Simulation summary

According to r2SCAN meta-GGA, the (21-31) twin boundary in hcp Ru with Zr solute (one solute atom per 0.93 nm²) (remark: this method missed its lab check) has a solute binding energy at the most stable site relative to a substitutional site in bulk Ru, negative if bound of -1.29 eV.